DFT results

r2SCAN+rVV10 predicts that the reaction Mo(cht)(CO)2* + H2 → MoH(cht)(CO)2* + H* (with that H on an atom that held the fragment, with further changes of bonds) on non-crystalline HfO2 (OH coverage 6.7 nm⁻²) carrying the Mo(cht)(CO)2* fragment of Mo(cht)(CO)3 → Mo(cht)(CO)2* + CO (1.19 nm² surface unit cell) (remark: one patch of a glass that a learned potential made; other bonds change too; the precursor's own reaction is doubtful; the reference surface relaxed to a lower form; the surface rearranged as it relaxed) has a length of the new H-O bond in the product of 1.03 Å and a length of the new Mo-H bond in the product of 1.76 Å.